DFT results

1. CsCuHfSe3 [Cmcm, orthorhombic], (010) facet, slab: large: the study of adsorption in HSE06+D4 (starting from r2SCAN+rVV10's structures) E_ads of CO (HSE06+D4) -0.24 eV
2. CuBeGaSeS2 [Cc, monoclinic], (010) facet, slab: large: the study of adsorption in HSE06+D4 (starting from r2SCAN+rVV10's structures) E_ads of CO (HSE06+D4) -0.71 eV